Calculated properties

At the LDA level, KYSn2O6 in No. 123 shows a computed smallest direct gap of 2.210 eV.

According to MACE-MPA-0 (machine-learned potential), Pt3RhAl4 in No. 146 has a lowest optical phonon at the zone centre (negative if imaginary) of 86.51 cm⁻¹.

At the PBEsol level, Ga3PAsBi in No. 44 shows a formation energy of -0.15 eV per atom.

At the vdW-DF-cx level, ZnTlGaO4 in No. 160 (-2% uniaxial strain along [11-20]) shows a hole mass (harmonic mean over directions) of 0.567 m_e.